First-principles data

Formula  Case  Method  Remark  Average F-La ICOHP for added F bonded to 4 La (at least one of them more than 0.6 Å above the F) [eV]  Mean ICOBI bond order of F–La bonds for an added F atom bound to 4 La with at least one of them over 0.6 Å higher than itself
clean hexagonal La2O3(0001) after uptake of 11.6 HF/nm²  1.20 nm^2 surface supercell  r²SCAN+rVV10  a rebuilt layer, which a real surface needn't reach; from a provisional projection  -2.28  0.24